DFT results

| Formula | Space group | Case | Functional | Remark | Substitution energy [eV] |
|---|---|---|---|---|---|
| CuSc4Te | P21/m | I at the Te position (I_Te), 1 in every 4 substituted | r2SCAN+SOC | doubtful: it includes the strain energy of another functional's geometry | 1.3 |